Computed values

h-boron nitride (P6₃/mmc, hexagonal), complex of a beryllium-on-boron substitution and a silicon-on-boron substitution, q = -1, S = 1/2, approximately C1 symmetry, experimental lattice; PBEsol on HSE06 geometries (remark: this charge is never the stable one); total spin population on the B atoms 0.15 electrons; total spin population on the Be atoms 0.01 electrons; total spin population on the N atoms 0.32 electrons; total spin population on the Si atoms 0.53 electrons
4H-carborundum, complex of a boron-on-carbon substitution and a magnesium-on-silicon substitution, 4H, charge -2, S = 1/2, quasi-cubic C and Si sites, approx. C_3v symmetry; DD-PBE0 on HSE06 geometries; total spin population on the B atoms 0.52 electrons; total spin population on the C atoms 0.25 electrons; total spin population on the Mg atoms 0.11 electrons; total spin population on the Si atoms 0.13 electrons